Calculated properties

- stannite CdCu2S4Sn [I-42m, #121]: HISS computed energy separation between the highest filled and lowest empty states 1.813 eV
- ordered Ga0.625Al0.375Te0.125Se0.875 [P3m1, #156], bromine on the selenium site (BrSe) (site 3 of 7), 1 out of 21: rev-vdW-DF2 computed energy separation between the highest filled and lowest empty states 0.000 eV
- orthorhombic S2Si, iron on the silicon site (FeSi), 1 out of 16: DSH computed energy separation between the highest filled and lowest empty states 1.336 eV, cell spin magnetic moment 4 μ_B, max. atomic spin moment ms 4.047 μ_B
- ordered InP0.75As0.25 [P3m1, #156], neutral indium self-interstitial (In_i), simulation box of 32 atoms: GGA-PBEsol computed energy separation between the highest filled and lowest empty states 0.000 eV